Crystal  Symmetry  System  Theory  VBM depth below vacuum [eV]
Ga5As2Sb3  I-4m2  (100) surface, 8.4 Å film  GAM  4.48